{"compound": "trigonal RbK5As2 (rubidium potassium arsenide)", "space_group": "P3m1, No. 156", "system": "(11-20) facet, 14.4 Å slab", "method": "r2SCAN meta-GGA", "EA [eV]": 2.01}
{"compound": "rhombohedral CdAlSbS (11-20) surface", "space_group": "R3m, No. 160", "system": "4.3 Å slab", "method": "HSE06 hybrid DFT", "EA [eV]": 3.07}
{"compound": "MgCdS2 (magnesium cadmium sulfide)", "system": "(010) thin film, approximately 13 Å thick, with Sn on the outermost Mg sites", "method": "r2SCAN meta-GGA", "EA [eV]": 3.23}
{"compound": "SiGeO4", "space_group": "Cmmm", "system": "(010) surface, 6.1 Å film", "method": "r2SCAN+rVV10", "EA [eV]": 5.28}
{"compound": "monoclinic Li2Ba2ZrS5 (lithium barium zirconium sulfide)", "space_group": "C2/m, No. 12", "system": "(010) facet, 4.0 Å slab", "method": "DFT (PBEsol)", "EA [eV]": 2.89}
{"compound": "orthorhombic K2LiInAs2 (potassium lithium indium arsenide)", "space_group": "Cmce, No. 64", "system": "(110) facet, 14.8 Å slab", "method": "optPBE-vdW", "EA [eV]": 3.11}
{"compound": "Sr2SeBr2", "system": "substitutional tellurium impurity at the bromine site (Te_Br) in a sheet, 1 of 14 replaced", "method": "HSE03", "EA [eV]": 5.55}
{"compound": "HCdOF", "system": "(010) thin film, about 11 Å thick, orientation given in the ordered crystal's axes, with bromine in place of the outermost fluorine", "method": "r2SCAN meta-GGA", "EA [eV]": 5.02}
{"compound": "monoclinic Al2Si2O7 (010) surface", "space_group": "P2_1/c, No. 14", "system": "14.0 Å slab", "method": "MS0", "EA [eV]": 3.11}
{"compound": "monoclinic LiBa2AlS4 (lithium barium aluminum sulfide)", "space_group": "P2_1/m, No. 11", "system": "(001) facet, 15.6 Å slab", "method": "optB88-vdW", "EA [eV]": 1.86}
{"compound": "orthorhombic GaInAs2 (gallium indium arsenide)", "space_group": "Pmc2_1, No. 26", "system": "(110) facet, 3.6 Å slab", "method": "HSE06 hybrid DFT", "EA [eV]": 3.31}
{"compound": "tetragonal LaPtAs (lanthanum platinum arsenide)", "space_group": "I4_1md, No. 109", "system": "(110) facet, 5.9 Å slab", "method": "HSE06 hybrid DFT", "EA [eV]": 3.21}
{"compound": "rhombohedral CsIBr2 (10-10) surface", "space_group": "R-3m, No. 166", "system": "14.8 Å slab", "method": "HSE12", "EA [eV]": 3.53}
{"compound": "rhombohedral LiAuH2 (lithium gold hydride)", "space_group": "R-3m, No. 166", "system": "(11-20) facet, 11.0 Å slab", "method": "rev-vdW-DF2", "remark": "doubtful: the k-points may have missed a band edge, or a crossing of bands", "EA [eV]": 4.12}
{"compound": "Ga2V2O7", "space_group": "C2/m", "system": "(010) surface, 12.8 Å film", "method": "HSE06 hybrid DFT", "remark": "doubtful", "EA [eV]": 4.44}
{"compound": "BaRhBiO6", "space_group": "P312", "system": "(11-20) surface, 10.8 Å film", "method": "HSE06 hybrid DFT", "EA [eV]": 5.34}
{"compound": "Ga4AlPSb4", "space_group": "Imm2", "system": "(100) surface, 6.4 Å film", "method": "r2SCAN meta-GGA", "EA [eV]": 4.74}
{"compound": "2H-CuAlO2 (10-10) surface", "space_group": "P6_3/mmc, No. 194", "system": "9.9 Å slab", "method": "BEEF-vdW", "EA [eV]": 3.58}
{"compound": "monoclinic Ga3Al2N2Sb3 (010) surface", "space_group": "Cm, No. 8", "system": "3.8 Å slab", "method": "r2SCAN meta-GGA", "EA [eV]": 3.54}
{"compound": "RhAsS", "space_group": "P213", "system": "(110) surface, 8.1 Å film", "method": "r2SCAN meta-GGA", "EA [eV]": 4.47}
{"compound": "monoclinic BaPdO3 (barium palladium oxide)", "space_group": "C2/m, No. 12", "system": "(010) facet, 5.6 Å slab", "method": "r2SCAN+D3(BJ)", "EA [eV]": 3.14}
{"compound": "Ca3N2", "space_group": "P-3m1", "system": "(10-11) surface, 14.8 Å film", "method": "DFT (PBEsol)", "EA [eV]": 1.49}
{"compound": "BaCu2Sb2Se6", "space_group": "P-1", "system": "(010) surface, 20.4 Å film", "method": "r2SCAN meta-GGA", "EA [eV]": 4.73}
{"compound": "monoclinic Ti2Sn3S4Se6", "space_group": "Cm, No. 8", "system": "2D slab, 2-layer-thick film", "method": "r2SCAN+D3(BJ)", "remark": "doubtful", "EA [eV]": 5.57}
{"compound": "B-Ta2O5 (001) surface", "system": "13.4 Å slab", "experimental value": "Ta2O5 (phase not stated): electron affinity 3.2 eV", "method": "r2SCAN meta-GGA", "EA [eV]": 5.68}
{"compound": "rhombohedral CdIn4Sb4S (11-20) surface", "space_group": "R3m, No. 160", "system": "9.1 Å slab", "method": "HSEsol", "EA [eV]": 3.70}
{"compound": "tetragonal Li2AgAsS4 (100) surface", "space_group": "I-42m, No. 121", "system": "13.9 Å slab", "method": "GAM", "EA [eV]": 4.64}
{"compound": "rhombohedral Cs4RbCuSb2 (cesium rubidium copper antimonide)", "space_group": "R-3m, No. 166", "system": "(11-20) facet, 12.7 Å slab", "method": "r2SCAN+rVV10", "EA [eV]": 1.53}
{"compound": "orthorhombic ZnP2 (zinc phosphide)", "space_group": "Pna2_1, No. 33", "system": "(100) facet, 18.4 Å slab", "method": "r2SCAN meta-GGA", "EA [eV]": 3.56}
{"compound": "monoclinic Bi3SbTe6 (010) surface", "space_group": "P2_1/m, No. 11", "system": "4.3 Å slab", "method": "HSE06 hybrid DFT", "EA [eV]": 3.62}
{"compound": "monoclinic Cd2ZnS2Te (010) surface", "space_group": "Cm, No. 8", "system": "6.2 Å slab", "method": "HSE06 hybrid DFT", "EA [eV]": 3.51}
{"compound": "rhombohedral Na2PdCl6 (sodium palladium chloride)", "space_group": "R-3, No. 148", "system": "2D slab, 2-layer-thick film", "method": "HSE06+D3", "EA [eV]": 5.71}